Simulation summary

Task: estimate the HSE06 ΔSCF on r2SCAN+rVV10 geometries result for a surface Hf atom (bonded to 5 O, and to Br of the adsorbate; 1.7 Å below the adsorbate-free surface's top heavy atom) beside reacted HBr (split into Br (on Hf) and H (on O)) on bare amorphous HfO2 (coverage 0.84 per nm²) (remark: its lab check passed, but had no case like this; one small patch, and a learned potential made the glass; other products may be lower; less sure for a transition metal in a compound).
Answer: ΔBE(Hf 4f7/2) vs. the substrate peak 0.27 eV